According to r2SCAN, a junction of two Si-terminated CaF2-type CoSi₂(111) electrodes separated by a layer of C with an areal density of 11.4 atoms nm⁻² (stacking from bottom to top, close-packed rows parallel, leads aligned) (remark: an idealized interface; a lower structure may exist) has a net Bader charge per area of the C of -11.3 e/nm².